First-principles data

Formula, Case, Theory, Remark, Result
gaseous Au(PMe3), name: (trimethylphosphine)gold, ωB97M-V without VV10//ωB97X-D3(BJ), -, electric dipole moment 5.81 D
gaseous RhH(Me-amd)(NH2)(CO)2, "Me-amd: N,N'-dimethylacetamidinate", ωB97X-D3(BJ), "a species has a lower, rearranged form", electric dipole moment 1.58 D
gaseous WO(HCOO)F3, -, ωB97X-D3(BJ), -, electric dipole moment 2.39 D
hydrogen–molybdenum neutral-atom pair in isolation, "sign convention: + for a positive Mo end, state: lowest found", scalar-relativistic r2SCAN, -, dipole moment μ at an interatomic distance of 0.25 Å 0.22 D; dipole moment μ at an interatomic distance of 0.3 Å 0.25 D; dipole moment μ at an interatomic distance of 0.35 Å 0.28 D; dipole moment μ at an interatomic distance of 0.4 Å 0.32 D; dipole moment μ at an interatomic distance of 0.45 Å 0.35 D; dipole moment μ at an interatomic distance of 0.5 Å 0.40 D
gaseous WH2Cl, name: chlorodihydridotungsten, ωB97M-V without VV10//ωB97X-D3(BJ), -, electric dipole moment 1.52 D
gaseous CH2CHCHCO, -, PBE0-D3(BJ), -, μ 0.89 D; HOMO level -6.34 eV; calculated HOMO-LUMO gap (E_LUMO − E_HOMO) 5.17 eV; vibrational zero-point energy 174.8 kJ/mol; standard-state entropy at 298 K 301 J/(mol K)
gaseous VOI3, -, PBE0-D3(BJ), -, electric dipole moment 1.04 D; energy of the highest occupied molecular orbital -7.85 eV; calculated frontier orbital energy gap 3.63 eV; zero-point correction 16.0 kJ/mol; S° at T = 298 K 394 J/(mol K); ω of the strongest IR band (harmonic) 1142 cm^-1
gaseous Ag2(thd)2(PEt3)2, "from the crystal with space group P-1, 2 formula units per primitive cell", rev-vdW-DF2, -, electric dipole moment 4.12 D; ⟨Ag–O⟩ 2.236 angstrom; ⟨Ag–P⟩ 2.312 angstrom; mean Ag-Ag bond length 2.900 Å
gaseous BBr3(OH2), -, PBE0-D3(BJ), -, electric dipole moment 4.39 D; energy of the highest occupied molecular orbital -7.67 eV; calculated frontier orbital energy gap 6.51 eV; zero-point correction 83.8 kJ/mol; S° at T = 298 K 381 J/(mol K); ω of the strongest IR band (harmonic) 823 cm^-1
gaseous Co(C14H24N2)(C5H5) (C14H24N2 has SMILES C(C=NC1CCCCC1)=NC1CCCCC1), "from the crystal with space group P-1, 2 formula units per primitive cell", rev-vdW-DF2, -, electric dipole moment 0.87 D; lowest harmonic wavenumber 13 cm^-1; ⟨Co–N⟩ 1.855 angstrom; ⟨Co–C⟩ 2.055 angstrom
gaseous OsO3, -, PBE0-D3(BJ), -, electric dipole moment 0.00 D; energy of the highest occupied molecular orbital -9.09 eV; calculated frontier orbital energy gap 4.77 eV; zero-point correction 23.7 kJ/mol; S° at T = 298 K 289 J/(mol K); ω of the strongest IR band (harmonic) 1039 cm^-1
gaseous Ta((CH3)3CN)(N(CH3)2)2Cl, -, ωB97X-D3(BJ), -, electric dipole moment 2.96 D
an isolated pair of neutral C and Ag atoms, "lowest electronic state found, positive if the Ag end is positive", scalar-relativistic r2SCAN, -, dipole moment μ at an interatomic distance of 1 Å -0.02 D; dipole moment μ at an interatomic distance of 1.1 Å 0.42 D; dipole moment μ at an interatomic distance of 1.2 Å 0.90 D; dipole moment μ at an interatomic distance of 1.3 Å 1.37 D; dipole moment μ at an interatomic distance of 1.4 Å 1.82 D; dipole moment μ at an interatomic distance of 1.5 Å 2.24 D
gaseous BCl3(thf), name: trichloro(tetrahydrofuran)boron, ωB97M-V without VV10//ωB97X-D3(BJ), -, electric dipole moment 7.17 D
gaseous Co(CH2CHCH2)(CO)2, -, ωB97X-D3(BJ), -, electric dipole moment 2.02 D
gaseous ZrF(OH)3, name: fluorotrihydroxozirconium, ωB97M-V without VV10//ωB97X-D3(BJ), -, electric dipole moment 3.05 D